Computed values

## BiLiS2 in I41/amd, tetragonal
r2SCAN+rVV10 results
mass per unit volume: 5.46 g/cm^3
ΔE vs. competing phases: 13 meV per atom
cohesive energy of the solid: 3.43 eV atom⁻¹

## FeMnSi2 in Immm, orthorhombic
r²SCAN results
ΔEf: -0.2 eV atom⁻¹

## Cd4Dy in Imma, orthorhombic
r²SCAN results
remark: 4f moments left out
total magnetic moment per atom: 0.0 μ_B/atom

## Ni9La2Sb (021) surface in Cmmm, orthorhombic
r²SCAN results
surface energy per unit area: 1.6 J/m²

## olivine Mn2GeO4
r²SCAN results
mass per unit volume: 4.84 g/cm^3
ΔE vs. competing phases: 15 meV per atom
cohesive energy of the solid: 5.00 eV atom⁻¹
lab value: density 4.79 g/cm³ (α, olivine type, X-ray density)

## YNiSi in Pnma, compare: structure
LDA against the same structure relaxed again results
relative energy ΔE_LDA with respect to the trial's reported lower-energy structure: -22 meV per atom

## Y8Si11 in Imm2, orthorhombic
r²SCAN results
shear modulus: 67 GPa
Young's modulus: 162 GPa

## Sn3Au2Ca in C2/m, monoclinic
r²SCAN results
cell volume per atom: 24 Å³ per atom

## Be2(BO3)(OH)·H2O in P1
r2SCAN+rVV10 results
cell volume per atom: 8 Å³ per atom

## BiK3As6Se12 in P-3, trigonal
HSE06 results
calculated energy gap: 2.1 eV

## Hg2GeTe4 in I-4, tetragonal
r2SCAN+rVV10 results
ΔEf: -0.1 eV atom⁻¹

## IrOsSc2 (110) surface in Fm-3m, cubic
r²SCAN results
work function: 4.2 eV

## ThSe3 in P21/m, monoclinic
r2SCAN+rVV10 results
ΔEf: -1.6 eV atom⁻¹

## InMgCuTe3 (110) surface in P-4, tetragonal
r²SCAN results
surface energy per unit area: 0.3 J/m²

## Ru3Sn in P4/mmm
r²SCAN results
remark: the magnetic order is undecided
total magnetic moment per atom: 0.0 μ_B/atom

## Cu3Sr6N5 in P42mc, tetragonal, interstitial hydrogen (H_i)
r²SCAN results
remark: may include the filling of a band
binding energy of a single interstitial H atom: -0.11 eV

## CuY4Te3 in Cmcm, orthorhombic
HSE06 results
calculated energy gap: 0.0 eV

## D019 Ir3W
r2SCAN+rVV10 results
total magnetic moment per atom: 0.0 μ_B/atom

## Al2Sr3N4 in Pnna, orthorhombic
r²SCAN results
bulk modulus B: 94 GPa

## chalcopyrite-type CuPN2
the study of doping limits (r2SCAN, against HSE06's band edges) results
n-type Fermi-level pinning position below the conduction band edge: 2.32 eV
p-type pinning level E_pin − E_VBM: -1.36 eV
larger of the n-type and p-type doping limits: 2.32 eV

## Mg4LaSr3 in P4/mmm, tetragonal
r²SCAN results
remark: the magnetic order is undecided
largest local moment: 0.17 Bohr magnetons
magnetic polarization J: 0.02 T
spin polarization ratio at the Fermi energy (absolute value): 2 %
energy change from FM to the most stable non-FM ordering: 0.0 meV per magnetic atom

## Fe3Sc2Si (10-11) surface in P63/mmc, hexagonal
r²SCAN results
work function: 3.3 eV

## Mo2V4O13 in C2/m, monoclinic
r2SCAN+U results
ΔEf: -2.2 eV atom⁻¹

## Hf5Sc in P-62m, hexagonal
r²SCAN results
ΔEf: 0.0 eV atom⁻¹

## Zr4BN in Imma, orthorhombic
GGA-PBEsol results
shear modulus: 66 GPa
Young's modulus: 169 GPa

## Pt6La2Si in P-3m1, trigonal
r²SCAN results
cell volume per atom: 19 Å³ per atom

## SrSn2P2 in R-3m
r2SCAN+rVV10 results
mass per unit volume: 4.99 g/cm^3
ΔE vs. competing phases: -25 meV per atom
cohesive energy of the solid: 3.82 eV atom⁻¹
DOS at the Fermi level: 0.03 per eV per atom

## Al2C3N6 (10-10) surface in R-3c, rhombohedral
r2SCAN+rVV10 results
surface energy per unit area: 0.8 J/m²

## BiAsO4 in P21/c
r²SCAN results
shear modulus: 42 GPa
Young's modulus: 108 GPa

## InCu31Ba16O32 in C2/m, monoclinic
HSE06 results
cell volume per atom: 17 Å³ per atom

## Bi3Ba4 in I-43d, cubic
r2SCAN+rVV10 results
remark: with most of the surface rearranged
⟨γ⟩_Wulff: 0.541 J/m²
percentage area of the main crystallographic form in the equilibrium habit: 40 %
flatness of the minimum-surface-energy crystal shape: 1
elongation ratio of the Wulff shape: 1
sphericity of the equilibrium crystal shape: 0.96
formation energy of a 5 nm nanoparticle: -0.988 eV atom⁻¹

## AuBi2PrO4 in P4/mmm, tetragonal
r2SCAN+rVV10 results
ΔEf: -1.8 eV atom⁻¹